Computed values

compound & system & functional & remark & shortest Si–N bond [Å] & max. Si-N bond distance [Å] & Si–F bond length to the adsorbate [Å] \\
\hline
bare β-Si3N4(10-10) & surface Si atom (bonded to 3 N, and to F of the adsorbate; 0.4 Å above the adsorbate-free surface's top heavy atom; one of 2 alike) beside reacted WF6 (split into F4W (on N) and 2 × F (on Si)), coverage 0.76 per nm² & r2SCAN+rVV10 & other products may be lower & 1.67 & 1.75 & 1.58 \\